TlZnPO4 (P21)
functional: r²SCAN
remark: signs depend on the cell's orientation
ions' part of the Pockels coefficient (r22): -0.94 pm/V
ions' part of the Pockels coefficient (r43): 0.84 pm/V
ions' part of the Pockels coefficient (r32): 0.69 pm/V
ions' part of the Pockels coefficient (r41): 0.71 pm/V
ions' part of the Pockels coefficient (r12): 0.30 pm/V
ions' part of the Pockels coefficient (r52): -0.36 pm/V